Calculated properties

Compound  Case  Theory  Remark  Zn 1s binding energy shift without final-state effects, relative to the Zn average in the defect-free film [eV]  Initial-state Zn 1s core-level binding energy shift relative to the same atom in the defect-free structure [eV]
low-density a-InGaZnO4 model with ρ = 5.24 g·cm⁻³  Zn atom (bonded to 4 O; 3.39 Å from the defect) at interstitial H (charge -1; as H on metal; nearest metals Ga at 1.6 Å, Ga at 1.8 Å, Ga at 2.6 Å, Zn at 2.7 Å and Zn at 3.4 Å)  r²SCAN  not checked against measurements; a learned potential made the glass; usually not the lowest form at this charge; without the cell's charged background, about 0.2 eV higher per unit of positive charge; with the core hole its sign may differ  -0.31  -0.01
amorphous InGaZnO_x (In/Ga/Zn molar ratio 1/3/6)  Zn atom (bonded to 4 O; 3.67 Å from the defect) at interstitial H (charge +1; as a hydroxyl; nearest metals Zn at 2.5 Å, Zn at 2.5 Å, Zn at 2.5 Å, In at 2.6 Å and Zn at 3.1 Å)  r²SCAN  not checked against measurements; a learned potential made the glass; without the cell's charged background, about 0.2 eV higher per unit of positive charge; with the core hole its sign may differ  0.25  0.03
amorphous InZnO_x (In/Zn = 1/3)  Zn atom (bonded to 4 O; 2.91 Å from the defect) at interstitial H (charge -1; as a hydroxyl; nearest metals Zn at 2.3 Å, Zn at 2.4 Å, Zn at 2.5 Å, Zn at 2.7 Å and Zn at 2.9 Å)  r²SCAN  not checked against measurements; a learned potential made the glass; it may ionize in a larger cell; metals trap two of the electrons, and in HSE06 such forms are almost never as stable as charge +1; includes a lasting rearrangement of the glass; without the cell's charged background, about 0.2 eV higher per unit of positive charge; with the core hole its sign may differ  0.09  0.12
amorphous InGaZnO_x (In/Ga/Zn molar ratio 4/2/3)  Zn atom (bonded to 4 O; 3.62 Å from the defect) at an O vacancy (charge 0; the missing O was bonded to 3 In and 1 Zn; nearest metals In at 1.8 Å, Zn at 1.8 Å, In at 2.5 Å, In at 3.1 Å and Zn at 3.6 Å)  r²SCAN  not checked against measurements; a learned potential made the glass; with the core hole its sign may differ  0.13  0.03
amorphous GaZnO_x (Ga/Zn = 1/5)  Zn atom (bonded to 3 O; to 4 O without the defect; 2.48 Å from the defect) at an O vacancy (charge +2; the missing O was bonded to 4 Zn; nearest metals Zn at 2.4 Å, Zn at 2.5 Å, Zn at 2.5 Å, Zn at 2.7 Å and Zn at 3.6 Å)  r²SCAN  not checked against measurements; a learned potential made the glass; without the cell's charged background, about 0.2 eV higher per unit of positive charge; with the core hole its sign may differ  0.90  1.08
amorphous In-Ga-Zn oxide (In:Ga:Zn = 2:1:1)  Zn atom (bonded to 5 O; 3.55 Å from the defect) at interstitial H (charge -1; as H on metal; nearest metals In at 1.8 Å, Zn at 1.9 Å, Zn at 1.9 Å, Zn at 2.3 Å and Ga at 3.2 Å)  r²SCAN  not checked against measurements; a learned potential made the glass; usually not the lowest form at this charge; without the cell's charged background, about 0.2 eV higher per unit of positive charge; with the core hole its sign may differ  0.00  -0.02
amorphous In-Ga-Zn oxide (In:Ga:Zn = 3:1:2)  Zn atom (bonded to 5 O; to 4 O without the defect; 2.54 Å from the defect) at interstitial H (charge +1; as a hydroxyl; nearest metals In at 2.5 Å, Zn at 2.5 Å, Zn at 2.5 Å, Ga at 2.7 Å and Ga at 3.0 Å)  r²SCAN  not checked against measurements; a learned potential made the glass; without the cell's charged background, about 0.2 eV higher per unit of positive charge; with the core hole its sign may differ  0.13  0.26
amorphous In-Ga-Zn oxide (In:Ga:Zn = 1:1:4)  Zn atom (bonded to 4 O and 1 H; to 4 O without the defect; 1.79 Å from the defect) at an O vacancy holding one H (charge -1; as H on metal; the missing O was bonded to 1 In and 3 Zn; nearest metals Ga at 1.5 Å, In at 1.8 Å, Zn at 2.5 Å, Zn at 2.6 Å and Zn at 3.3 Å)  r²SCAN  not checked against measurements; a learned potential made the glass; metals trap two of the electrons, and in HSE06 such forms are almost never as stable as charge +1; without the cell's charged background, about 0.2 eV higher per unit of positive charge; with the core hole its sign may differ  -0.04  0.23